Calculated properties

Calculations on the gas-phase oxidative addition of CH3CH2I to Cu(acac) to give Cu(C2H5)(acac)I (acac: acetylacetonate) with PW6B95-D3(BJ)//ωB97X-D3(BJ) (remark: the same calculation in ωB97M-V missed its lab check on activation energies; backside and radical paths weren't searched) yield a singlet TS enthalpy relative to isolated reactants (T = 298 K) of -36.0 kJ/mol.

Calculations on vapor-phase SiHCl insertion into a bond of SiCl(CH3)3 producing CH3SiHClSiCl(CH3)CH3 with PBE0-D3(BJ)//ωB97X-D3(BJ) (remark: the same calculation in ωB97M-V missed its lab check on activation energies) yield a singlet TS enthalpy relative to isolated reactants (T = 298 K) of 39.0 kJ/mol.

Calculations on Al(C2H5)(NH2)2 + NH3 → Al(NH2)3 + C2H6 (gas-phase protonolysis) with PBE0-D3(BJ)//ωB97X-D3(BJ) (remark: the same calculation in ωB97M-V missed its lab check on activation energies) yield a singlet TS enthalpy relative to isolated reactants (T = 298 K) of 29.7 kJ/mol.

Calculations on the gas-phase insertion Pt(CH3)2(CO)2 + SiCl2 → Pt(SiCl2CH3)(CH3)(CO)2 with CCSD(T)//ωB97X-D3(BJ) (remark: the same calculation in ωB97M-V missed its lab check on activation energies; its basis overbinds saddles with such heavy atoms, so the barrier is probably too low) yield a singlet TS enthalpy relative to isolated reactants (T = 298 K) of -17.1 kJ/mol.

With r2SCAN-D4//ωB97X-D3(BJ), we obtain for the gas-phase ligand exchange TiCpCl3 + AlCl3 → TiCl4 + AlCpCl2 (remark: not checked against measurements) a singlet TS enthalpy relative to isolated reactants (T = 298 K) of 69.5 kJ/mol.

With ωB97M-V//ωB97X-D3(BJ), we obtain for gas-phase ligand exchange between MoH(O)2Cl and SiH4 to form MoH2(O)2 and SiH3Cl (remark: not checked against measurements) a singlet TS enthalpy relative to isolated reactants (T = 298 K) of 82.8 kJ/mol.

Calculations on Nb(CH3O)F4 + CH3OH → Nb(CH3O)2F3 + HF (gas-phase protonolysis) with r2SCAN-D4//ωB97X-D3(BJ) (remark: the same calculation in ωB97M-V missed its lab check on activation energies; the saddle lies below the separated products) yield a singlet TS enthalpy relative to isolated reactants (T = 298 K) of -13.3 kJ/mol.

With PW6B95-D3(BJ)//ωB97X-D3(BJ), we obtain for gas-phase ligand exchange between SiBr4 and In(CH3)3 to form SiBr3CH3 and In(CH3)2Br (remark: not checked against measurements) a singlet TS enthalpy relative to isolated reactants (T = 298 K) of 84.0 kJ/mol.

Calculations on gas-phase ligand exchange between GaH2(CH3) and AlH3 to form GaH3 and AlH2(CH3) with CCSD(T)//ωB97X-D3(BJ) (remark: not checked against measurements; the saddle lies below the separated products; its basis overbinds saddles with such heavy atoms, so the barrier is probably too low) yield a singlet TS enthalpy relative to isolated reactants (T = 298 K) of -44.7 kJ/mol.

Calculations on the gas-phase reaction MoH2Cp2 + cyclo[CH2SiH2CH2SiH2] → MoH(CH2SiH2CH2SiH3)Cp2 (second reactant: a molecular model of a carbosilane ring of two Si; surface modeled: a low-k organosilicate) with PBE0-D3(BJ)//ωB97X-D3(BJ) (remark: not checked against measurements) yield a singlet TS enthalpy relative to isolated reactants (T = 298 K) of 236.8 kJ/mol.

With PBE0-D3(BJ)//ωB97X-D3(BJ), we obtain for Hf(OH)3I + H2O → Hf(OH)4 + HI (gas-phase protonolysis) (remark: the same calculation in ωB97M-V missed its lab check on activation energies; the saddle lies below the separated products) a singlet TS enthalpy relative to isolated reactants (T = 298 K) of 17.3 kJ/mol.

Calculations on ReF6 + CH3OH → Re(CH3O)F5 + HF (gas-phase protonolysis) with PBE0-D3(BJ)//ωB97X-D3(BJ) (remark: the same calculation in ωB97M-V missed its lab check on activation energies; strong spin-orbit coupling is left out) yield an enthalpy of activation at 298 K (doublet pathway, from separated reactants) of 33.0 kJ/mol.

With PW6B95-D3(BJ)//ωB97X-D3(BJ), we obtain for the gas-phase reaction MoH2Cp2 + C6H5OH → MoH2(OC6H5)Cp + CpH (second reactant: a molecular model of a phenolic hydroxyl; surface modeled: an oxidised carbon mask, or a resist) (remark: not checked against measurements; part of the path wasn't followed, so the barrier may be higher) a singlet TS enthalpy relative to isolated reactants (T = 298 K) of 167.0 kJ/mol.

Calculations on Ga(C2H5)F2 + HF → GaF3 + C2H6 (gas-phase protonolysis) with PBE0-D3(BJ)//ωB97X-D3(BJ) (remark: the same calculation in ωB97M-V missed its lab check on activation energies) yield a singlet TS enthalpy relative to isolated reactants (T = 298 K) of 40.7 kJ/mol.

Calculations on MoOCl3 + HCOOH → MoO(HCOO)Cl2 + HCl (gas-phase protonolysis) with PW6B95-D3(BJ)//ωB97X-D3(BJ) (remark: the same calculation in ωB97M-V missed its lab check on activation energies) yield an enthalpy of activation at 298 K (doublet pathway, from separated reactants) of -5.0 kJ/mol.

With PW6B95-D3(BJ)//ωB97X-D3(BJ), we obtain for the gas-phase protolysis Ta(CH3)3Cl2 + CH3OH → Ta(CH3O)(CH3)2Cl2 + CH4 (remark: the same calculation in ωB97M-V missed its lab check on activation energies) a singlet TS enthalpy relative to isolated reactants (T = 298 K) of 29.4 kJ/mol.